* isolated Cu adatom on Cu(111) with in-surface Ru at a concentration of 1/4 ML: r2SCAN+rVV10 (remark: this method missed its lab check on metal adatoms; the slab's magnetism may be an artefact; the added element's arrangement is assumed) adsorption energy relative to the free atom (negative = bound) -3.235 eV
* single Cu adatom on one layer of pseudomorphic Ta on W(110): RPBE (remark: the same calculation in r2SCAN+rVV10 missed its lab check on metal adatoms; the added element's arrangement is assumed) adsorption energy relative to the free atom (negative = bound) -3.170 eV
* a single Ru adatom on Ta(110) under 3% of biaxial tension: DFT (PBEsol) (remark: the same calculation in r2SCAN+rVV10 missed its lab check on metal adatoms) adsorption energy relative to the free atom (negative = bound) -7.759 eV
* single Ni adatom on a pseudomorphic Ni monolayer on Ru(0001): DFT (PBEsol) (remark: the same calculation in r2SCAN+rVV10 missed its lab check on metal adatoms; it's partly embedded in the top layer; the added element's arrangement is assumed) adsorption energy relative to the free atom (negative = bound) -4.404 eV
* a single Mo adatom on Mo(110) with Mn in a quarter of its top layer: RPBE (remark: the same calculation in r2SCAN+rVV10 missed its lab check on metal adatoms; the added element's arrangement is assumed) adsorption energy relative to the free atom (negative = bound) -4.644 eV
* a single Ir adatom on one layer of pseudomorphic Rh on Ir(111): DFT (PBEsol) (remark: the same calculation in r2SCAN+rVV10 missed its lab check on metal adatoms; the added element's arrangement is assumed) adsorption energy relative to the free atom (negative = bound) -5.775 eV